Relaxed structures from a DFT study of these cases:
- a Si vacancy with added 4 H near the interface of Si4O5N2 on Si(001)
- a Si vacancy near the interface of Si4O5N2 on Si(001)

They can include metastable forms and reference structures, such as a clean host or a free molecule. Learned potentials proposed many of the starting structures, and made any amorphous part.

A periodic cell (H10N22O54Si153), relaxed in r2SCAN:
239
Lattice="11.5491 0 0 0 11.5491 0 -0.5436 -0.5228 28.8671" pbc="T T T"
O 10.906 7.297 0.166
O 0.393 11.35 0.293
O 3.303 11.324 0.318
Si 10.298 11.417 0.492
Si 2.197 3.554 0.642
Si 9.295 3.846 0.583
O 5.149 6.021 0.589
Si 4.571 7.532 0.65
Si 4.945 11.247 0.622
Si 5.205 3.283 0.826
Si 9.46 7.448 1.003
Si 2.269 7.591 1.006
Si 1.844 11.351 1.113
Si 9.557 1.786 1.81
O 5.549 8.07 1.838
Si 5.468 5.237 2.037
Si 1.783 5.526 2.005
Si 9.545 9.582 1.956
Si 5.485 1.454 2.131
Si 1.832 1.827 2.223
Si 9.363 5.522 2.235
Si 5.529 9.662 2.285
Si 1.814 9.424 2.372
Si 7.58 1.721 3.261
Si 11.35 1.859 3.406
Si 7.379 5.612 3.421
Si 11.397 5.562 3.418
Si 7.611 9.656 3.388
Si 3.636 5.563 3.491
Si 11.333 9.458 3.508
Si 3.692 1.726 3.62
Si 3.682 9.568 3.734
Si 7.49 3.653 4.73
Si 7.491 7.616 4.705
Si 7.577 -0.062 4.818
Si 11.35 7.5 4.805
Si 11.358 11.45 4.78
Si 3.688 3.691 4.899
Si 11.373 3.707 4.85
Si 3.69 7.513 4.863
Si 3.636 11.451 5.043
Si 9.403 7.535 6.131
Si 1.665 -0.11 6.248
Si 9.473 -0.1 6.192
Si 1.741 3.689 6.226
Si 5.629 3.682 6.2
Si 9.411 3.707 6.155
Si 1.73 7.537 6.179
Si 5.629 7.56 6.177
Si 5.649 11.433 6.218
Si 5.637 5.631 7.544
Si 9.414 5.634 7.536
Si 1.707 9.477 7.528
Si 5.607 9.484 7.543
Si 9.441 9.481 7.504
Si 1.723 1.79 7.601
Si 5.61 1.784 7.578
Si 9.451 1.805 7.566
Si 1.741 5.633 7.571
Si 3.673 1.768 8.919
Si 7.519 1.79 8.92
Si 11.369 1.792 8.949
Si 3.691 5.64 8.914
Si 7.522 5.635 8.938
Si 11.352 5.639 8.92
Si 3.644 9.5 8.868
Si 7.529 9.49 8.896
Si 11.357 9.49 8.895
Si -0.169 -0.151 10.294
Si 3.656 -0.158 10.273
Si 7.501 -0.135 10.267
Si -0.165 3.705 10.29
Si 3.682 3.69 10.267
Si 7.515 3.699 10.279
Si -0.175 7.595 10.268
Si 3.654 7.601 10.256
Si 7.517 7.58 10.271
Si 5.569 -0.146 11.639
Si 9.427 -0.115 11.607
Si 5.593 3.705 11.643
Si 9.445 3.655 11.604
Si 9.452 7.609 11.609
Si 5.575 7.662 11.616
Si 1.767 -0.166 11.683
Si 1.772 3.68 11.65
Si 1.742 7.572 11.66
Si 9.506 5.618 12.838
Si 5.523 5.71 12.884
Si 5.57 1.76 13.009
Si 9.437 1.758 13.024
Si 1.761 5.611 12.988
Si 9.374 9.548 12.977
Si 1.749 1.763 13.054
Si 1.791 9.472 13.087
Si 5.608 9.545 13.092
Si 7.54 5.762 14.027
Si -0.2 5.453 14.284
Si -0.258 9.496 14.275
Si -0.197 1.683 14.411
Si 7.491 1.715 14.372
Si 3.682 1.812 14.427
Si 3.676 5.704 14.373
Si 3.729 9.491 14.525
Si 7.55 9.638 14.494
Si 7.355 3.846 15.277
Si -0.216 7.485 15.417
Si 7.656 7.549 15.539
Si 3.656 3.79 15.747
Si -0.204 -0.251 15.793
Si 3.722 -0.085 15.828
Si -0.283 3.558 15.81
Si 4.007 7.537 15.865
Si 7.621 -0.018 16.058
O 1.215 7.816 16.169
Si 9.079 3.854 16.753
Si 5.671 4.438 16.799
Si 9.541 7.094 16.788
H 1.52 7.157 16.805
Si 5.974 6.777 16.886
Si 1.722 0.111 17.048
H 1.669 1.61 17.05
Si 1.706 4.08 17.057
H 3.211 7.479 17.112
Si 5.574 -0.04 17.308
H 1.576 5.55 17.277
N 9.326 5.428 17.405
Si 9.683 -0.051 17.482
O 8.32 2.756 17.789
O 5.346 10.096 18.18
N 5.66 1.331 18.445
O 6.062 3.943 18.352
N 9.832 7.621 18.437
H 1.128 8.08 18.445
O 10.257 1.102 18.54
O 6.36 6.961 18.474
O 9.493 10.216 18.466
Si 6.916 2.584 18.617
O 2.023 3.511 18.558
Si 9.734 5.984 18.95
Si 1.839 -0.065 19.416
Si 9.41 8.924 19.438
O 11.154 5.398 19.462
O 3.342 8.674 19.487
Si 4.403 9.912 19.515
N 3.564 -0.116 19.611
Si 1.732 8.412 19.725
Si 4.553 1.295 19.814
Si 7.169 7.032 19.875
N 1.036 1.445 20.019
N 7.82 8.637 20.014
Si 10.855 1.31 20.055
O 7.421 2.293 20.118
Si 1.934 2.974 20.079
N 8.513 5.895 20.122
N 1.197 10.034 20.186
N 3.494 2.48 20.621
O 1.363 7.072 20.67
O 7.552 -0.338 20.791
Si 0.46 5.67 20.819
O 10.381 9.026 20.789
O 5.399 9.644 20.765
O 10.538 -0.002 20.938
O 10.152 2.513 20.892
H 6.154 6.796 20.902
O 1.347 4.268 20.97
Si 7.002 9.709 21.049
Si 7.067 1.151 21.238
Si -0.139 10.225 21.245
N 5.39 1.122 21.362
Si 9.024 5.623 21.735
N 10.761 5.845 22.033
H 2.953 0.451 22.122
Si 3.905 1.564 22.103
O 8.624 4.138 22.241
Si 9.264 2.658 22.267
O 8.024 1.616 22.455
O 8.1 6.68 22.549
O 7.29 9.248 22.589
O 0.454 10.421 22.748
Si 7.223 7.797 23.311
O 5.636 7.403 23.367
O 10.199 2.426 23.557
O 3.958 2.03 23.664
Si 10.969 6.154 23.721
H 1.258 4.711 23.756
O 10.815 7.741 24.07
Si 0.991 10.912 24.222
H 7.073 4.38 24.329
N 0.867 5.455 24.319
O 3.224 8.087 24.34
O 2.51 -0.068 24.394
O 9.65 5.533 24.458
O 0.074 0.585 24.733
Si 4.703 7.502 24.687
Si 3.582 1.033 24.935
N 7.837 7.742 24.913
Si 10.471 1.684 24.964
N 7.11 4.948 25.165
N 0.877 9.486 25.153
Si 8.387 6.08 25.317
Si 10.904 8.753 25.343
O 4.914 0.26 25.434
O 4.596 6.018 25.375
O 9.788 9.918 25.419
O 9.183 0.924 25.588
Si 2.199 8.504 25.551
N 5.379 8.61 25.818
O 10.928 2.826 25.997
Si 1.353 5.551 25.975
Si 7.06 8.824 26.027
N 7.27 10.546 26.019
O 3.031 1.95 26.147
Si 5.734 5.139 26.164
O 1.812 7.08 26.224
Si 8.896 11.015 26.232
O 2.482 4.472 26.401
Si 5.936 -0.088 26.661
O 10.869 7.918 26.722
O 2.967 9.382 26.658
N 5.102 3.666 26.792
N 8.87 6.148 26.943
Si 3.407 3.288 27.019
N 0.011 5.267 27.022
Si 4.461 9.095 27.173
O 6.493 1.291 27.307
Si -0.399 3.634 27.368
O 6.293 6.029 27.414
Si 10.456 6.515 27.43
O 7.457 8.376 27.545
O 9.227 11.015 27.825
Si 6.089 2.75 27.926
Si 7.624 6.79 27.945
N 5.107 10.53 27.886
O 0.738 2.826 28.175
O 4.379 7.88 28.217
O 9.924 3.634 28.39
O 7.454 3.439 28.454
H 1.205 7.324 28.521
N 3.198 2.987 28.733

A periodic cell (H10N22O54Si153, charge +1, net moment 1 μB), relaxed in r2SCAN:
239
Lattice="11.5491 0 0 0 11.5491 0 -0.5436 -0.5228 28.8671" pbc="T T T"
O 10.899 7.295 0.162
O 0.385 11.345 0.302
O 3.299 11.324 0.33
Si 10.289 11.418 0.482
Si 2.192 3.548 0.626
Si 9.287 3.848 0.577
O 5.148 6.017 0.591
Si 4.571 7.528 0.644
Si 4.944 11.249 0.613
Si 5.202 3.279 0.81
Si 9.451 7.443 0.991
Si 2.267 7.583 0.997
Si 1.837 11.347 1.112
Si 9.549 1.786 1.808
O 5.547 8.069 1.835
Si 5.465 5.231 2.034
Si 1.779 5.519 2.005
Si 9.533 9.576 1.951
Si 5.485 1.455 2.13
Si 1.824 1.828 2.225
Si 9.355 5.521 2.234
Si 5.524 9.656 2.288
Si 1.806 9.41 2.372
Si 7.577 1.716 3.26
Si 11.342 1.857 3.402
Si 7.374 5.605 3.421
Si 11.391 5.554 3.411
Si 7.606 9.652 3.388
Si 3.632 5.549 3.488
Si 11.322 9.456 3.499
Si 3.689 1.719 3.613
Si 3.671 9.559 3.732
Si 7.487 3.648 4.73
Si 7.486 7.61 4.703
Si 7.575 -0.068 4.817
Si 11.348 7.494 4.799
Si 11.354 11.444 4.778
Si 3.686 3.681 4.904
Si 11.369 3.704 4.85
Si 3.687 7.501 4.864
Si 3.633 11.441 5.043
Si 9.399 7.53 6.124
Si 9.468 -0.107 6.188
Si 1.736 3.68 6.224
Si 5.631 3.67 6.201
Si 9.408 3.7 6.152
Si 1.725 7.531 6.174
Si 5.627 7.552 6.174
Si 1.659 11.433 6.245
Si 5.648 11.424 6.214
Si 5.634 5.622 7.54
Si 9.413 5.627 7.529
Si 1.706 9.47 7.525
Si 5.606 9.477 7.54
Si 9.439 9.473 7.498
Si 1.719 1.781 7.602
Si 5.61 1.77 7.579
Si 9.45 1.798 7.56
Si 1.737 5.625 7.566
Si 3.671 1.757 8.913
Si 7.524 1.769 8.918
Si 11.36 1.781 8.945
Si 3.689 5.632 8.906
Si 7.523 5.627 8.932
Si 11.347 5.632 8.913
Si 3.643 9.492 8.863
Si 7.529 9.481 8.891
Si 11.351 9.482 8.889
Si 3.654 7.592 10.246
Si -0.173 -0.161 10.29
Si 3.656 -0.166 10.268
Si 7.516 -0.153 10.273
Si -0.176 3.697 10.28
Si 3.675 3.68 10.255
Si 7.506 3.684 10.264
Si -0.177 7.585 10.259
Si 7.52 7.573 10.265
Si 9.439 -0.15 11.63
Si 5.575 -0.15 11.628
Si 9.43 3.636 11.594
Si 1.764 3.664 11.633
Si 5.587 3.696 11.63
Si 1.742 7.562 11.647
Si 9.454 7.598 11.609
Si 5.577 7.656 11.604
Si 1.761 -0.171 11.671
Si 9.481 5.6 12.821
Si 5.51 5.702 12.865
Si 9.434 1.744 13.021
Si 1.741 1.753 13.043
Si 5.563 1.755 13
Si 1.746 5.595 12.962
Si 9.423 9.511 13.018
Si 1.805 9.466 13.067
Si 5.628 9.543 13.072
Si 7.519 5.768 14.026
Si -0.222 5.413 14.247
Si 3.661 5.693 14.345
Si -0.192 9.441 14.333
Si -0.201 1.669 14.412
Si 7.483 1.718 14.367
Si 3.672 1.805 14.42
Si 3.744 9.501 14.49
Si 7.559 9.631 14.496
Si 7.334 3.852 15.27
Si -0.184 7.394 15.433
Si 7.574 7.548 15.563
Si 3.634 3.784 15.729
Si -0.188 -0.264 15.799
Si 3.714 -0.091 15.821
Si -0.282 3.551 15.806
Si 3.884 7.547 15.833
Si 7.619 -0.015 16.049
H 1.064 7.346 16.205
Si 9.067 3.85 16.743
Si 5.641 4.44 16.792
Si 9.506 7.08 16.766
H 2.773 7.558 16.808
Si 5.854 6.793 16.921
H 1.68 1.605 17.044
Si 1.724 0.107 17.068
Si 1.701 4.121 17.055
H 1.585 5.588 17.243
Si 5.57 -0.035 17.3
N 9.301 5.426 17.399
Si 9.686 -0.048 17.477
O 8.309 2.753 17.773
O 5.345 10.101 18.168
O 6.055 3.948 18.338
H 0.129 7.958 18.258
O 1.075 8.204 18.267
N 5.654 1.337 18.432
N 9.848 7.625 18.42
O 9.48 10.214 18.449
O 10.257 1.106 18.53
O 2.02 3.517 18.542
O 6.318 6.959 18.487
Si 6.907 2.587 18.607
Si 9.72 5.979 18.943
Si 1.838 -0.052 19.439
O 11.144 5.408 19.45
Si 9.393 8.932 19.432
O 3.331 8.684 19.453
Si 4.395 9.918 19.5
N 3.566 -0.106 19.602
Si 1.728 8.454 19.72
Si 4.55 1.304 19.807
Si 7.146 7.031 19.879
Si 10.854 1.321 20.048
N 1.033 1.463 20.019
N 7.807 8.635 19.999
O 7.416 2.298 20.105
Si 1.934 2.993 20.068
N 8.501 5.904 20.113
N 1.22 10.062 20.242
N 3.493 2.492 20.611
O 1.347 7.103 20.642
O 7.542 -0.336 20.776
Si 0.46 5.693 20.803
O 10.381 9.038 20.765
O 5.388 9.64 20.751
O 10.53 0.008 20.926
O 10.147 2.526 20.88
H 6.143 6.798 20.918
O 1.352 4.295 20.952
Si 6.989 9.713 21.037
Si 7.064 1.155 21.228
Si -0.148 10.24 21.255
N 5.387 1.13 21.353
Si 9.023 5.631 21.729
N 10.76 5.86 22.021
H 2.947 0.463 22.111
Si 3.902 1.574 22.095
O 8.625 4.146 22.233
Si 9.262 2.663 22.258
O 8.023 1.62 22.442
O 8.097 6.686 22.541
O 7.283 9.251 22.576
O 0.4 10.434 22.773
Si 7.217 7.802 23.303
O 5.63 7.409 23.362
O 10.197 2.425 23.548
O 3.957 2.032 23.659
H 1.271 4.731 23.742
Si 10.967 6.16 23.712
O 10.812 7.746 24.068
Si 0.975 10.92 24.232
H 7.067 4.383 24.319
N 0.863 5.459 24.314
O 3.216 8.093 24.34
O 2.498 -0.065 24.384
O 9.648 5.537 24.447
Si 4.696 7.505 24.68
O 0.072 0.598 24.76
Si 3.574 1.032 24.924
N 7.832 7.745 24.905
Si 10.459 1.69 24.961
N 7.106 4.949 25.155
N 0.871 9.492 25.16
Si 8.383 6.082 25.305
Si 10.898 8.757 25.341
O 4.902 0.256 25.431
O 4.59 6.02 25.367
O 9.781 9.921 25.416
O 9.168 0.929 25.579
Si 2.192 8.508 25.551
N 5.374 8.609 25.815
O 10.899 2.837 25.997
Si 1.349 5.556 25.968
Si 7.056 8.824 26.021
N 7.263 10.545 26.017
O 3.025 1.95 26.139
Si 5.729 5.141 26.152
O 1.807 7.083 26.226
Si 8.888 11.019 26.222
O 2.477 4.476 26.4
Si 5.929 -0.089 26.651
O 10.86 7.923 26.722
O 2.962 9.383 26.662
N 5.098 3.667 26.784
N 8.864 6.146 26.935
Si 3.403 3.288 27.004
N 0.008 5.271 27.019
Si 4.457 9.094 27.167
O 6.487 1.289 27.301
Si -0.408 3.64 27.363
O 6.285 6.026 27.409
Si 10.449 6.517 27.422
O 7.452 8.375 27.54
O 9.224 11.022 27.818
Si 6.086 2.751 27.91
Si 7.618 6.788 27.932
N 5.103 10.529 27.885
O 0.731 2.826 28.164
O 4.378 7.882 28.218
O 7.452 3.436 28.445
O 9.929 3.644 28.405
H 1.199 7.319 28.515
N 3.194 2.982 28.726

A periodic cell (H10N22O54Si153, charge +2), relaxed in r2SCAN:
239
Lattice="11.5491 0 0 0 11.5491 0 -0.5436 -0.5228 28.8671" pbc="T T T"
O 10.899 7.295 0.162
O 0.383 11.345 0.315
O 3.3 11.326 0.345
Si 10.286 11.421 0.478
Si 2.191 3.545 0.62
Si 9.285 3.851 0.573
O 5.149 6.015 0.596
Si 4.575 7.528 0.643
Si 4.947 11.254 0.609
Si 5.201 3.277 0.803
Si 9.45 7.443 0.985
Si 2.268 7.582 0.993
Si 1.835 11.347 1.116
Si 9.546 1.789 1.813
O 5.55 8.071 1.836
Si 5.466 5.228 2.036
Si 1.78 5.519 2.01
Si 9.528 9.575 1.953
Si 5.488 1.459 2.136
Si 1.821 1.832 2.233
Si 9.356 5.524 2.236
Si 5.523 9.656 2.294
Si 1.803 9.402 2.376
Si 7.578 1.717 3.264
Si 11.339 1.858 3.404
Si 7.375 5.602 3.422
Si 11.391 5.552 3.41
Si 7.605 9.654 3.393
Si 3.631 5.544 3.489
Si 11.317 9.46 3.498
Si 3.689 1.718 3.613
Si 3.667 9.556 3.734
Si 7.487 3.649 4.736
Si 7.486 7.61 4.705
Si 7.575 -0.067 4.824
Si 11.349 7.495 4.801
Si 11.353 11.443 4.785
Si 3.685 3.68 4.91
Si 11.367 3.706 4.856
Si 3.688 7.496 4.867
Si 3.634 11.437 5.047
Si 9.398 7.531 6.123
Si 9.466 -0.104 6.193
Si 1.735 3.68 6.226
Si 5.63 3.669 6.203
Si 9.407 3.701 6.155
Si 1.726 7.531 6.174
Si 5.627 7.552 6.175
Si 1.658 11.434 6.248
Si 5.648 11.425 6.217
Si 5.631 5.622 7.541
Si 9.414 5.629 7.529
Si 1.71 9.469 7.528
Si 5.606 9.477 7.542
Si 9.44 9.473 7.498
Si 1.719 1.782 7.605
Si 5.609 1.772 7.583
Si 9.45 1.8 7.564
Si 1.736 5.625 7.567
Si 3.67 1.757 8.916
Si 7.523 1.77 8.919
Si 11.36 1.781 8.946
Si 3.688 5.634 8.906
Si 7.523 5.629 8.929
Si 11.347 5.635 8.912
Si 3.646 9.492 8.866
Si 7.53 9.481 8.89
Si 11.35 9.483 8.888
Si 3.655 7.591 10.246
Si -0.17 -0.162 10.287
Si 3.658 -0.164 10.27
Si 7.517 -0.152 10.271
Si -0.174 3.7 10.277
Si 3.673 3.683 10.255
Si 7.505 3.686 10.26
Si -0.174 7.585 10.257
Si 7.52 7.573 10.261
Si 9.441 -0.151 11.626
Si 5.578 -0.149 11.629
Si 9.43 3.636 11.589
Si 1.762 3.667 11.634
Si 5.587 3.697 11.628
Si 1.742 7.565 11.647
Si 9.455 7.6 11.606
Si 5.579 7.656 11.604
Si 1.76 -0.171 11.671
Si 9.482 5.6 12.813
Si 5.505 5.702 12.863
Si 9.436 1.743 13.014
Si 1.742 1.753 13.04
Si 5.563 1.759 12.997
Si 1.746 5.599 12.959
Si 9.426 9.511 13.014
Si 1.808 9.467 13.067
Si 5.631 9.543 13.069
Si 7.521 5.767 14.025
Si -0.224 5.413 14.246
Si 3.658 5.696 14.347
Si -0.192 9.44 14.334
Si -0.202 1.667 14.412
Si 7.487 1.716 14.366
Si 3.672 1.806 14.42
Si 3.748 9.504 14.488
Si 7.562 9.631 14.495
Si 7.331 3.85 15.264
Si -0.181 7.392 15.433
Si 7.576 7.548 15.558
Si 3.633 3.785 15.726
Si -0.185 -0.265 15.797
Si 3.714 -0.089 15.82
Si -0.279 3.552 15.798
Si 3.886 7.553 15.833
Si 7.62 -0.016 16.046
H 1.067 7.337 16.205
Si 9.065 3.848 16.745
Si 5.642 4.44 16.792
Si 9.507 7.077 16.769
H 2.773 7.574 16.805
Si 5.857 6.795 16.922
H 1.671 1.604 17.035
Si 1.724 0.107 17.071
Si 1.702 4.122 17.059
H 1.58 5.589 17.245
Si 5.57 -0.035 17.304
N 9.302 5.422 17.396
Si 9.691 -0.049 17.482
O 8.308 2.751 17.767
O 5.344 10.099 18.163
O 6.058 3.947 18.333
H 0.13 7.957 18.261
O 1.074 8.206 18.262
N 5.654 1.337 18.429
N 9.845 7.623 18.418
O 9.48 10.21 18.444
O 10.258 1.107 18.528
O 2.022 3.512 18.539
O 6.323 6.957 18.484
Si 6.907 2.585 18.608
Si 9.718 5.977 18.946
Si 1.839 -0.053 19.445
O 11.143 5.406 19.446
O 3.332 8.683 19.447
Si 9.392 8.93 19.434
Si 4.395 9.916 19.5
N 3.567 -0.107 19.597
Si 1.729 8.453 19.717
Si 4.55 1.304 19.808
Si 7.146 7.031 19.883
N 1.034 1.462 20.018
N 7.806 8.634 19.998
Si 10.855 1.321 20.051
O 7.419 2.296 20.103
Si 1.935 2.992 20.069
N 8.499 5.902 20.113
N 1.22 10.061 20.241
N 3.494 2.491 20.61
O 1.346 7.102 20.636
O 5.388 9.639 20.748
O 7.542 -0.337 20.773
Si 0.459 5.692 20.801
O 10.383 9.036 20.762
O 10.529 0.005 20.922
O 10.147 2.525 20.878
O 1.351 4.294 20.947
H 6.138 6.797 20.916
Si 6.989 9.714 21.038
Si 7.065 1.154 21.229
Si -0.148 10.238 21.255
N 5.388 1.13 21.352
Si 9.023 5.63 21.73
N 10.761 5.86 22.019
H 2.948 0.463 22.111
Si 3.904 1.575 22.096
O 8.624 4.145 22.233
Si 9.263 2.663 22.258
O 8.025 1.618 22.441
O 8.096 6.686 22.539
O 7.284 9.251 22.576
O 0.4 10.433 22.772
Si 7.217 7.802 23.302
O 5.63 7.409 23.362
O 10.2 2.425 23.546
O 3.958 2.031 23.661
H 1.279 4.738 23.741
Si 10.969 6.16 23.71
O 10.811 7.745 24.069
Si 0.974 10.92 24.231
H 7.065 4.383 24.318
N 0.864 5.46 24.315
O 3.215 8.094 24.343
O 2.499 -0.068 24.384
O 9.65 5.535 24.447
Si 4.694 7.506 24.679
O 0.072 0.597 24.761
Si 3.573 1.03 24.923
N 7.832 7.743 24.905
Si 10.46 1.69 24.958
N 7.106 4.948 25.156
N 0.87 9.492 25.162
Si 8.384 6.08 25.302
Si 10.898 8.757 25.34
O 4.901 0.255 25.434
O 4.588 6.021 25.369
O 9.78 9.92 25.416
O 9.168 0.931 25.579
Si 2.191 8.509 25.553
N 5.375 8.61 25.816
O 10.898 2.836 25.997
Si 1.349 5.558 25.968
Si 7.057 8.823 26.02
N 7.265 10.545 26.019
O 3.024 1.946 26.141
Si 5.728 5.143 26.149
O 1.807 7.084 26.231
Si 8.889 11.021 26.218
O 2.475 4.476 26.406
Si 5.931 -0.089 26.649
O 10.859 7.924 26.724
O 2.96 9.382 26.668
N 5.096 3.668 26.784
N 8.863 6.143 26.935
Si 3.402 3.287 26.997
N 0.008 5.272 27.021
Si 4.456 9.094 27.164
O 6.491 1.288 27.303
Si -0.411 3.642 27.359
O 6.281 6.023 27.412
Si 10.448 6.518 27.419
O 7.451 8.374 27.542
O 9.226 11.026 27.818
Si 6.087 2.75 27.902
Si 7.615 6.787 27.926
N 5.102 10.531 27.887
O 0.725 2.824 28.167
O 4.381 7.888 28.224
O 9.929 3.644 28.407
O 7.447 3.438 28.45
H 1.196 7.32 28.514
N 3.193 2.979 28.726

A periodic cell (H10N22O54Si153, charge +1, net moment 1 μB), relaxed in r2SCAN:
239
Lattice="11.5491 0 0 0 11.5491 0 -0.5436 -0.5228 28.8671" pbc="T T T"
O 10.911 7.299 0.171
O 0.394 11.349 0.292
O 3.305 11.326 0.314
Si 10.3 11.417 0.489
Si 2.201 3.551 0.636
Si 9.298 3.848 0.583
O 5.149 6.021 0.586
Si 4.57 7.531 0.646
Si 4.946 11.248 0.618
Si 5.211 3.282 0.824
Si 9.463 7.448 1.004
Si 2.268 7.591 1.001
Si 1.846 11.351 1.108
Si 9.557 1.787 1.804
O 5.542 8.067 1.842
Si 5.468 5.237 2.031
Si 1.783 5.525 1.997
Si 9.544 9.583 1.951
Si 5.485 1.452 2.128
Si 1.833 1.827 2.218
Si 9.361 5.522 2.235
Si 5.525 9.661 2.28
Si 1.814 9.424 2.367
Si 7.579 1.722 3.253
Si 11.349 1.861 3.398
Si 7.375 5.615 3.415
Si 11.398 5.563 3.41
Si 7.608 9.657 3.378
Si 3.635 5.562 3.487
Si 11.332 9.459 3.5
Si 3.692 1.727 3.616
Si 3.68 9.57 3.731
Si 7.485 3.654 4.718
Si 7.485 7.619 4.695
Si 7.573 -0.062 4.807
Si 11.371 3.709 4.84
Si 11.347 7.502 4.795
Si 11.355 11.452 4.769
Si 3.687 3.691 4.896
Si 3.686 7.514 4.857
Si 3.632 11.453 5.041
Si 9.405 3.711 6.137
Si 9.397 7.537 6.117
Si 1.657 -0.107 6.241
Si 9.468 -0.1 6.176
Si 1.735 3.689 6.218
Si 5.631 3.68 6.195
Si 1.724 7.539 6.17
Si 5.626 7.561 6.169
Si 5.649 11.433 6.21
Si 9.441 1.808 7.541
Si 5.637 5.632 7.535
Si 9.406 5.635 7.519
Si 1.696 9.48 7.518
Si 5.605 9.485 7.535
Si 9.434 9.482 7.488
Si 1.712 1.792 7.595
Si 5.613 1.781 7.574
Si 1.732 5.634 7.56
Si 3.669 1.769 8.901
Si 7.527 1.785 8.916
Si 11.345 1.796 8.929
Si 3.686 5.639 8.896
Si 7.523 5.636 8.93
Si 11.339 5.639 8.903
Si 3.636 9.505 8.851
Si 7.529 9.492 8.887
Si 11.343 9.492 8.882
Si 3.674 3.69 10.248
Si -0.192 7.594 10.249
Si 3.647 7.603 10.231
Si 3.646 -0.154 10.256
Si 7.513 -0.141 10.269
Si 11.346 -0.144 10.273
Si 7.514 3.699 10.268
Si 11.353 3.707 10.272
Si 7.527 7.584 10.263
Si 1.734 -0.138 11.636
Si 5.567 -0.127 11.612
Si 9.427 -0.139 11.641
Si 1.749 3.66 11.608
Si 5.587 3.701 11.621
Si 9.43 3.658 11.615
Si 1.731 7.57 11.625
Si 9.455 7.607 11.622
Si 5.572 7.671 11.582
Si 5.542 5.718 12.841
Si 1.724 5.59 12.927
Si 9.501 5.623 12.859
Si 1.717 1.764 13.04
Si 5.554 1.767 13
Si 9.419 1.758 13.03
Si 1.753 9.496 13.012
Si 9.425 9.514 13.036
Si 5.633 9.558 13.045
Si 7.522 5.78 14.043
Si -0.188 5.425 14.294
Si 3.666 5.637 14.27
Si -0.218 1.674 14.414
Si 7.467 1.729 14.372
Si 3.655 1.813 14.405
Si -0.183 9.446 14.364
Si 3.704 9.606 14.391
Si 7.544 9.668 14.495
Si 7.319 3.862 15.286
Si -0.21 7.406 15.466
Si 3.472 7.597 15.548
Si 7.571 7.587 15.561
Si 3.575 3.788 15.727
Si -0.202 -0.251 15.812
Si 3.699 -0.065 15.829
Si 11.24 3.543 15.825
Si 7.612 0 16.062
H 2.347 7.583 16.511
H 4.636 7.562 16.721
Si 9.047 3.853 16.76
Si 5.583 4.376 16.794
Si 9.493 7.084 16.797
Si 6.007 6.678 17
Si 1.711 0.121 17.07
H 1.68 1.619 17.056
Si 1.654 4.13 17.07
H 1.526 5.604 17.234
Si 5.566 -0.048 17.3
N 9.279 5.43 17.422
Si 9.675 -0.054 17.491
O 8.29 2.756 17.791
H 0.117 7.94 18.239
O 1.07 8.165 18.224
O 5.335 10.078 18.153
O 6.007 3.911 18.341
N 5.649 1.312 18.442
N 9.843 7.619 18.448
O 10.244 1.102 18.542
O 2.02 3.536 18.549
O 6.418 6.853 18.541
O 9.469 10.205 18.462
Si 6.891 2.569 18.621
Si 9.727 5.968 18.967
Si 1.833 -0.06 19.432
O 3.325 8.667 19.41
O 11.153 5.391 19.456
Si 9.394 8.93 19.457
Si 4.388 9.903 19.491
N 3.56 -0.124 19.601
Si 1.72 8.437 19.684
Si 4.545 1.283 19.819
N 1.032 1.459 20.014
Si 7.196 7.006 19.966
N 7.81 8.625 20.028
Si 10.851 1.315 20.058
O 7.397 2.296 20.121
Si 1.936 2.987 20.071
N 8.532 5.882 20.156
N 1.209 10.042 20.211
N 3.494 2.48 20.608
O 1.348 7.095 20.617
O 5.38 9.619 20.739
O 7.531 -0.344 20.781
Si 0.469 5.682 20.811
O 10.384 9.031 20.785
O 10.539 -0.003 20.93
O 10.14 2.515 20.889
O 1.361 4.285 20.96
H 6.149 6.787 20.959
Si 6.978 9.707 21.054
Si 7.055 1.147 21.244
Si -0.134 10.231 21.261
N 5.378 1.109 21.364
Si 9.051 5.619 21.775
N 10.785 5.852 22.038
H 2.929 0.467 22.113
Si 3.895 1.569 22.105
Si 9.265 2.649 22.277
O 8.635 4.135 22.264
O 8.021 1.61 22.451
O 8.112 6.699 22.54
O 7.269 9.25 22.59
O 0.44 10.436 22.764
Si 7.224 7.799 23.324
O 5.642 7.394 23.371
O 10.21 2.406 23.553
O 3.959 2.033 23.662
Si 10.99 6.161 23.733
H 1.251 4.691 23.778
O 10.832 7.746 24.075
Si 0.996 10.918 24.238
H 7.085 4.373 24.335
N 0.882 5.456 24.327
O 3.23 8.086 24.341
O 2.517 -0.066 24.388
O 9.654 5.541 24.442
Si 4.707 7.497 24.693
O 0.088 0.593 24.759
Si 3.588 1.035 24.938
N 7.847 7.745 24.916
Si 10.476 1.684 24.975
N 7.118 4.951 25.163
N 0.885 9.49 25.16
Si 8.396 6.08 25.32
O 4.921 0.264 25.432
O 4.6 6.014 25.378
Si 10.913 8.758 25.352
O 9.795 9.921 25.417
O 9.184 0.925 25.588
Si 2.208 8.507 25.554
N 5.386 8.607 25.819
O 10.917 2.841 25.996
Si 1.365 5.555 25.985
Si 7.066 8.825 26.032
N 7.275 10.545 26.017
O 3.034 1.953 26.145
Si 5.741 5.137 26.165
O 1.819 7.085 26.229
Si 8.899 11.015 26.232
O 2.492 4.475 26.408
Si 5.942 -0.087 26.66
O 10.874 7.923 26.728
O 2.977 9.387 26.657
N 5.111 3.663 26.791
N 8.88 6.147 26.944
Si 3.415 3.288 27.02
N 0.02 5.271 27.028
Si 4.469 9.096 27.173
O 6.502 1.29 27.307
Si -0.395 3.638 27.371
O 6.3 6.028 27.414
Si 10.464 6.518 27.436
O 7.465 8.375 27.547
O 9.229 11.015 27.823
Si 6.098 2.749 27.924
Si 7.631 6.789 27.945
N 5.114 10.531 27.886
O 0.745 2.823 28.166
O 4.386 7.882 28.217
O 7.463 3.441 28.447
O 9.936 3.642 28.402
H 1.203 7.33 28.518
N 3.204 2.984 28.733
